Q: What does r2SCAN+rVV10 give for NaSbF4 (P21/c)?
A: The IE (monolayer) is 7.19 eV, the 1L electron affinity is 2.02 eV, the monolayer thickness between outermost atomic centers is 6.15 Å, the bulk interlayer spacing is 7.80 Å and the minimum interlayer atom–atom distance is 2.61 Å.

Task: estimate the r2SCAN+rVV10 result for AsP (C2/m).
Answer: IE (monolayer) 6.04 eV, 1L electron affinity 3.98 eV, monolayer thickness between outermost atomic centers 1.43 Å, relaxation strain of the exfoliated layer -5.7 %, bulk interlayer spacing 3.38 Å and minimum interlayer atom–atom distance 3.01 Å

Task: estimate the r2SCAN+rVV10 result for PtNi2S6 (C2/m).
Answer: IE (monolayer) 6.27 eV, 1L electron affinity 5.31 eV, monolayer thickness between outermost atomic centers 2.52 Å, relaxation strain of the exfoliated layer -0.2 %, bulk interlayer spacing 5.46 Å and minimum interlayer atom–atom distance 3.58 Å

Q: What does r2SCAN+rVV10 give for HfS2 (P63/mmc)?
A: The IE (monolayer) is 6.70 eV, the 1L electron affinity is 5.08 eV, the monolayer thickness between outermost atomic centers is 2.88 Å, the relaxation strain of the exfoliated layer is 0.0 %, the bulk interlayer spacing is 6.45 Å and the minimum interlayer atom–atom distance is 3.58 Å.

Task: estimate the r2SCAN+rVV10 result for PtO2 (Cmce).
Answer: IE (monolayer) 7.29 eV, 1L electron affinity 5.16 eV, monolayer thickness between outermost atomic centers 1.89 Å, bulk interlayer spacing 4.23 Å and minimum interlayer atom–atom distance 2.83 Å

Task: estimate the r2SCAN+rVV10 result for PuS2I2 (C2/m).
Answer: IE (monolayer) 6.39 eV, 1L electron affinity 5.73 eV, net moment μ_net of the free-standing layer 4 μB per formula unit, monolayer thickness between outermost atomic centers 4.06 Å, bulk interlayer spacing 7.02 Å and minimum interlayer atom–atom distance 3.99 Å

Task: estimate the r2SCAN+rVV10 result for PbBaI4 (C2/m).
Answer: IE (monolayer) 6.82 eV, 1L electron affinity 3.55 eV, monolayer thickness between outermost atomic centers 3.76 Å, bulk interlayer spacing 6.93 Å and minimum interlayer atom–atom distance 4.19 Å

Task: estimate the r2SCAN+rVV10 result for MgTe (R-3m).
Answer: IE (monolayer) 6.28 eV, 1L electron affinity 2.84 eV, monolayer thickness between outermost atomic centers 3.67 Å, relaxation strain of the exfoliated layer 0.0 %, bulk interlayer spacing 7.89 Å and minimum interlayer atom–atom distance 4.22 Å

Q: What does r2SCAN+rVV10 give for SnGe2Te2Se (Cmc21)?
A: The IE (monolayer) is 5.17 eV, the 1L electron affinity is 3.50 eV, the monolayer thickness between outermost atomic centers is 2.13 Å, the bulk interlayer spacing is 5.67 Å and the minimum interlayer atom–atom distance is 3.74 Å.

Q: What does r2SCAN+rVV10 give for Sn2In2S5 (C2/m)?
A: The IE (monolayer) is 5.35 eV, the 1L electron affinity is 4.45 eV, the monolayer thickness between outermost atomic centers is 6.38 Å, the bulk interlayer spacing is 8.48 Å and the minimum interlayer atom–atom distance is 3.06 Å.

Q: What does r2SCAN+rVV10 give for EuUI6 (C2/c)?
A: The IE (monolayer) is 5.37 eV, the 1L electron affinity is 5.26 eV, the net moment μ_net of the free-standing layer is 9 μB per formula unit, the monolayer thickness between outermost atomic centers is 3.60 Å, the bulk interlayer spacing is 7.01 Å and the minimum interlayer atom–atom distance is 4.24 Å.

Task: estimate the r2SCAN+rVV10 result for BeTe (R-3m).
Answer: IE (monolayer) 5.01 eV, 1L electron affinity 2.64 eV, monolayer thickness between outermost atomic centers 3.41 Å, relaxation strain of the exfoliated layer 0.0 %, bulk interlayer spacing 6.96 Å and minimum interlayer atom–atom distance 4.21 Å

Task: estimate the r2SCAN+rVV10 result for NaGa2PaCl8 (P2/m).
Answer: IE (monolayer) 6.35 eV, 1L electron affinity 5.33 eV, monolayer thickness between outermost atomic centers 3.13 Å, bulk interlayer spacing 4.86 Å and minimum interlayer atom–atom distance 3.21 Å

Task: estimate the r2SCAN+rVV10 result for PtLi2Br6 (P-31m).
Answer: IE (monolayer) 7.46 eV, 1L electron affinity 5.16 eV, monolayer thickness between outermost atomic centers 2.90 Å, relaxation strain of the exfoliated layer 0.3 %, bulk interlayer spacing 6.27 Å and minimum interlayer atom–atom distance 3.93 Å

Task: estimate the r2SCAN+rVV10 result for BiGa2AlSe6 (C2/c).
Answer: IE (monolayer) 6.06 eV, 1L electron affinity 4.16 eV, monolayer thickness between outermost atomic centers 3.26 Å, bulk interlayer spacing 6.30 Å and minimum interlayer atom–atom distance 3.70 Å

Q: What does r2SCAN+rVV10 give for Os2SrO8 (C2/m)?
A: The IE (monolayer) is 5.72 eV, the 1L electron affinity is 5.34 eV, the net moment μ_net of the free-standing layer is 2 μB per formula unit, the monolayer thickness between outermost atomic centers is 6.87 Å, the bulk interlayer spacing is 4.76 Å and the minimum interlayer atom–atom distance is 2.97 Å.

Q: What does r2SCAN+U+rVV10 give for SnFe2Br6Cl2 (P-3)?
A: The IE (monolayer) is 7.48 eV, the 1L electron affinity is 5.87 eV, the monolayer thickness between outermost atomic centers is 9.35 Å, the relaxation strain of the exfoliated layer is 0.2 %, the bulk interlayer spacing is 9.44 Å and the minimum interlayer atom–atom distance is 3.74 Å.

Q: What does r2SCAN+rVV10 give for VTe2 (P-6m2)?
A: The IE (monolayer) is 5.32 eV, the 1L electron affinity is 4.97 eV, the net moment μ_net of the free-standing layer is 1 μB per formula unit, the monolayer thickness between outermost atomic centers is 3.47 Å, the relaxation strain of the exfoliated layer is -0.6 % and the bulk interlayer spacing is 6.86 Å.

Task: estimate the r2SCAN+rVV10 result for LiTlI4O12 (P-1).
Answer: IE (monolayer) 7.24 eV, 1L electron affinity 4.28 eV, monolayer thickness between outermost atomic centers 7.01 Å, bulk interlayer spacing 8.59 Å and minimum interlayer atom–atom distance 2.63 Å